With r2SCAN, we obtain for Mg₄Ta₆GeC₈ [#10] an average volume per atom of 13.2 Å^3/atom.
With r2SCAN+rVV10, we obtain for the KGaSe₂(110) surface [#140] (remark: may be polar) a surface energy γ of 1.10 J/m2.
With r2SCAN+rVV10, we obtain for NaHfTa₄Bi [#129] a ρ_calc of 12.40 g/cm^3, an energy relative to competing phases of 98 meV per atom, a cohesive energy per atom of 6.31 eV per atom and a DOS at the Fermi level of 0.88 per eV per atom.
With r2SCAN, we obtain for HfGe [#11] an average volume per atom of 18.1 Å^3/atom.
With HSE06, we obtain for ZnSi₂N₂ [#36] a calculated smallest direct gap of 1.13 eV.
With r2SCAN, we obtain for the Ti₃GeSi₅(201) surface [#5] (remark: on (201), next to Si and Ti) a dissociative adsorption barrier of gas-phase N₂ (r2SCAN) of 0.11 eV, a dissociation barrier of adsorbed N₂ (r2SCAN) of 0.77 eV and a DFT-r2SCAN energy of side-by-side N₂ dissociation products of -1.38 eV.
With an estimate of Ce³⁺'s light (r2SCAN+U ΔSCF and a learned potential's force constants, scaled to measurement), we obtain for Lu₂OF₄ [#26] an estimated photon energy of 5d → 4f emission from trivalent cerium of 3.76 eV.
With HSE06, we obtain for LuY₃O₆ [#148] a calculated VBM–CBM gap of 5.67 eV.
With RPBE, we obtain for the FeSi-type RuGe(110) surface an energy of hydrogen adsorption with the revised Perdew–Burke–Ernzerhof (RPBE) functional of -0.29 eV, an energy of sulfur adsorption with the revised Perdew–Burke–Ernzerhof (RPBE) functional of -1.61 eV and a hydrogen adsorption energy minus sulfur adsorption energy calculated with the RPBE functional of 1.32 eV.
Calculations on Mo₃Zn₂N [#213] (slab: large) with r2SCAN (remark: −2.38 eV and −1.79 eV on other faces) yield a meta-GGA (r2SCAN) adsorption energy for *O of -2.51 eV.
Calculations on the CoPd(10-14) surface [#166] with r2SCAN yield a surface energy γ of 1.47 J/m2.
With r2SCAN, we obtain for Ca₄Nb₂O₉ [#14] an average volume per atom of 12.8 Å^3/atom.
Calculations on LaTa₃N₆ [#11] with HSE06 yield a calculated VBM–CBM gap of 1.48 eV.
Calculations on Ti₅W₂O₁₆ [#12] with r2SCAN+rVV10 yield an average volume per atom of 12.1 Å^3/atom.
Calculations on GaVI₃ [#63] with HSE06 yield a calculated VBM–CBM gap of 2.82 eV.
With r2SCAN, we obtain for the (21-2) surface of Li4MgO3 [P2/c] (remark: on (21−2), next to Li, Mg and O) a DFT-r2SCAN energy of side-by-side H₂ dissociation products of -0.26 eV.
With r2SCANh, we obtain for Li₅TaMo₅Se₈ [#1] an average volume per atom of 18.4 Å^3/atom.
Calculations on Ca₂NiSi₃ [#70] with r2SCAN yield a magnetic moment per atom of 0.00 μB per atom.
Calculations on Na₂S·5H₂O [#63] with HSE06 yield a calculated VBM–CBM gap of 4.64 eV.
Calculations on the Sc₃Ge₆SbTe₁₂(10-1) surface [#2] with r2SCAN+rVV10 yield an ionisation energy of 4.91 eV.
Calculations on ordered In₀.₅Ga₀.₅Te [#160] with r2SCAN+rVV10 yield a B_0 of 24 GPa.
Calculations on K₃LiMg₄Te₄Cl₄ [#215] with r2SCAN+rVV10 yield an E_form of -1.59 eV per atom.
Calculations on Ca₂Mg₄P₃Cl₃ [#147] with HSE06 yield a calculated VBM–CBM gap of 3.00 eV.
Calculations on the Ga(OH)₂F(11-1) surface [#2] (against: InP) with band alignment (HSE06, as a correction to r2SCAN+rVV10) (remark: about 0.5 eV more on a face of like energy) yield a ΔE_c relative to InP (HSE06, most stable surface) of -0.05 eV and a barrier height min(Φ_e, Φ_h) from InP at the HSE06 level of -0.05 eV.
Calculations on PdHf₇O₁₆ [#9] with HSE06 yield a calculated VBM–CBM gap of 3.02 eV.
With r2SCANh, we obtain for Sr₁₆Au₂Zr₃Ti₁₁O₄₈ [#1] an average volume per atom of 12.5 Å^3/atom.
With HSE06, we obtain for α-InCl [P213] a calculated smallest direct gap of 2.62 eV.
With vdW-DF-cx, we obtain for Y₃O₃SeCl [#166] a calculated smallest direct gap of 2.52 eV.
With r2SCANh, we obtain for Mg₅Zn₂₁Ga₂Se₂₈ [#8] a calculated VBM–CBM gap of 1.01 eV.
Calculations on Ba₂La₅As₃S₄ [#139] with r2SCAN yield an E_form of -2.16 eV per atom.
With HSE06, we obtain for Bi₃Sb₃F₂₂ [#1] an E_form of -2.42 eV per atom.
With r2SCAN+rVV10, we obtain for GeB₃₁P₃₂ [#215] a ρ_calc of 3.07 g/cm^3, an energy relative to competing phases of 35 meV per atom, a cohesive energy per atom of 5.33 eV per atom and a DOS at the Fermi level of 0.08 per eV per atom.